Calculated properties

Formula, Symmetry, Functional, Enthalpy of mixing ΔH_mix from the P-3m1 end members AsTe and PTe [meV atom⁻¹]
As₂PTe₃, "Cm, #8", rVV10, -1.663